First-principles data

With WC, we obtain for VNi2Si (P21/m, monoclinic) (under 5 GPa pressure) a DOS near EF (about ±0.2 eV) of 0.688 states/eV per atom.
With rVV10, we obtain for C2H7N3S2 (P-1, triclinic) (remark: without LO-TO splitting) a highest Γ-point phonon frequency of 3161 1/cm.